Computed values

According to r2SCAN+rVV10 + SOC, Si atom occupying the B lattice site of a freestanding h-BN single layer (remark: the conduction band edge is a weakly bound state; such values missed their lab check) has a transition level below conduction band (+1/0) of 4.15 eV and a transition level below conduction band (0/-1) of 1.30 eV.

According to HSE06 (relaxed in HSE06), oxygen interstitial defect in a-In-Ga-O, In/Ga = 1/1 (at a site where it rests at charge 0 as a peroxide ion, with O bonded to Ga at 1.96 Å, Ga at 2.01 Å, and O bonded to Ga at 1.89 Å) (remark: a learned potential made the glass; not checked against measurements, and a related check on crystals missed; the RPA puts such levels lower in energy; one site in one model) has a transition level below conduction band (0/-2) of 0.97 eV.